[DFT (PBEsol)] Th interface diffusion at the Ir(111) ∥ TaN(0001) CSL interface (WC-type TaN, Ta termination), matched at 16:13 surface cells, rotated by 13.9°, TaN strained by 2.7% and 2.7% (remark: the same calculation in r2SCAN missed its lab check; an idealized interface): energy penalty for substitutional occupancy by Th relative to its most stable state there = 0.00 eV, energy of the Th_Ir–v_Ir pair above the most favourable Th configuration there = 0.19 eV
[DFT (PBEsol)] Th diffusion along the Σ9 (221)[1-10] symmetric tilt grain boundary in fcc Ir (remark: the same calculation in r2SCAN missed its lab check): energy penalty for substitutional occupancy by Th relative to its most stable state there = 0.98 eV, energy of the Th_Ir–v_Ir pair above the most favourable Th configuration there = 0.00 eV